Simulation summary

r2SCAN (on a learned potential's structures, which DFT didn't relax again where its forces were small, with any size correction from that potential's own relaxations) gives Tb2Hf2O7 in Fd-3m (ion: Cu, by: interstitial, directions: 1) (remark: here with no correction for the supercell's size) a migration barrier for interstitial Cu along the easiest path of 1.294 eV. r2SCAN (on a learned potential's structures, which DFT didn't relax again where its forces were small, with any size correction from that potential's own relaxations) predicts that Ta4Ba5O15 in P-3m1 has a migration barrier for interstitial Cu along the easiest path of 1.721 eV. r2SCAN (on a learned potential's structures, which DFT didn't relax again where its forces were small, with any size correction from that potential's own relaxations) gives antiferroelectric lead(II) zirconate (remark: here with no correction for the supercell's size) a migration barrier for interstitial Cu along the easiest path of 1.474 eV. r2SCAN (on a learned potential's structures, which DFT didn't relax again where its forces were small, with any size correction from that potential's own relaxations) gives La2HgO4 in C2/m (ion: Cu, by: interstitial, directions: 1) a migration barrier for interstitial Cu along the easiest path of 0.55 eV. r2SCAN+U (on a learned potential's structures, which DFT didn't relax again where its forces were small, with any size correction from that potential's own relaxations) gives Fe4NiCdO8 in R3m (ion: Cu, by: interstitial, directions: 1) (remark: here with no correction for the supercell's size) a migration barrier for interstitial Cu along the easiest path of 0.678 eV. r2SCAN (on a learned potential's structures, which DFT didn't relax again where its forces were small, with any size correction from that potential's own relaxations) predicts that Ti3Ba2O8 in C2/m (ion: Cu, by: interstitial, directions: 1) (remark: here with no correction for the supercell's size) has a migration barrier for interstitial Cu along the easiest path of 0.784 eV. r2SCAN (on a learned potential's structures, which DFT didn't relax again where its forces were small, with any size correction from that potential's own relaxations) gives pyrophanite (MnTiO3) in R-3 (ion: Cu, by: interstitial, directions: 1) a migration barrier for interstitial Cu along the easiest path of 0.589 eV. r2SCAN (on a learned potential's structures, which DFT didn't relax again where its forces were small, with any size correction from that potential's own relaxations) predicts that Zn2SrO3 in Cmc2_1 (ion: Cu, by: interstitial, directions: 1) (remark: here with no correction for the supercell's size) has a migration barrier for interstitial Cu along the easiest path of 0.657 eV. r2SCAN+U (on a learned potential's structures, which DFT didn't relax again where its forces were small, with any size correction from that potential's own relaxations) predicts that rock salt manganous oxide (remark: here with no correction for the supercell's size) has a migration barrier for interstitial Cu along the easiest path of 0.21 eV. r2SCAN (on a learned potential's structures, which DFT didn't relax again where its forces were small, with any size correction from that potential's own relaxations) gives Ca6Al7O16 in I-43d (ion: Cu, by: interstitial, directions: 1) a migration barrier for interstitial Cu along the easiest path of 3.218 eV. r2SCAN (on a learned potential's structures, which DFT didn't relax again where its forces were small, with any size correction from that potential's own relaxations) predicts that TaTi2C2 in C2/c (ion: Cu, by: interstitial, directions: 1) has a migration barrier for interstitial Cu along the easiest path of 1.21 eV. r2SCAN (on a learned potential's structures, which DFT didn't relax again where its forces were small, with any size correction from that potential's own relaxations) gives gadolinium orthoaluminate perovskite a migration barrier for interstitial Cu along the easiest path of 0.637 eV.